With ωB97M-V/SMD//B3LYP-D4 with no outer waters, we obtain for aqueous [Ru(NH3)6(H2O)]⁴⁺ (capped trigonal prismatic, singlet) a HOMO energy of -11.605 eV, a LUMO energy (may be a diffuse state) of -1.456 eV, a continuum solvation energy of -3187.0 kJ/mol and a dipole moment (about the center of mass) of 1.75 D. With ωB97M-V/SMD//B3LYP-D4 with no outer waters, we obtain for [RuBr(H₂O)₅]⁺(aq) (singlet state, octahedral geometry) a HOMO energy of -8.023 eV, a LUMO energy (may be a diffuse state) of 0.388 eV, a continuum solvation energy of -347.3 kJ/mol and a dipole moment (about the center of mass) of 12.17 D.